Simulation summary

Compound & Case & Functional & Remark & E$_{ads}$ of the molecule (negative = bound) [eV] \\
\hline
OH-terminated amorphous HfO$_2$ (6.7 OH nm⁻²) & tetrakis(dimethylamido)hafnium adsorbed on a full inhibitor layer of pinacolborane (bound by HBpin + H* → BC6H12O2* + H2; 3.3 per nm²), less one molecule per cell,, cell footprint 1.19 nm² & rev-vdW-DF2//r2SCAN+rVV10 & not checked against measurements; one patch of a glass that a learned potential made & -0.83 \\
bare Cu(111) surface & HfCl4 adsorbed on a full inhibitor layer of imidazole (bound by imidazole → C3H3N2* + ½ H2; 6.1 per nm²), less one molecule per cell,, cell footprint 1.48 nm² & r2SCAN+rVV10 & not checked against measurements & -0.87 \\
bare TiN(100) & Mo(CO)6 adsorbed on a full inhibitor layer of pyrrole (bound by pyrrole → C4H4N* + ½ H2; 3.9 per nm²), 1.78 nm² cell & r2SCAN+rVV10 & not checked against measurements; the inhibitors move aside, over an unknown barrier & -0.67 \\
bare W(110) & bis(ethylbenzene)molybdenum adsorbed on a full inhibitor layer of butanethiol (bound by BuSH → C4H9S* + ½ H2; 6.1 per nm²), less one molecule per cell,, 1.48 nm² cell & r2SCAN+rVV10 & not checked against measurements; a structure isn't fully relaxed; the reference layer relaxed to a lower form & -0.62 \\
OH-terminated amorphous SiO$_2$ (4.1 OH nm⁻²) & H2 adsorbed on a full inhibitor layer of CF3COOH (bound by CF3COOH + OH* → C2O2F3* + H2O; 3.4 per nm²), cell footprint 1.45 nm² & rev-vdW-DF2//r2SCAN+rVV10 & r2SCAN+rVV10 missed its lab check on layers' densities and losses; one patch of a glass that a learned potential made; the slab has a lower form & -0.11 \\
bare Ru(0001) surface & bis(ethylcyclopentadienyl)ruthenium adsorbed on a full inhibitor layer of benzenethiol (bound by PhSH → C6H5S* + ½ H2; 1.9 per nm²), less one molecule per cell,, cell footprint 1.57 nm² & rev-vdW-DF2//r2SCAN+rVV10 & not checked against measurements; the inhibitors move aside, over an unknown barrier & -1.81 \\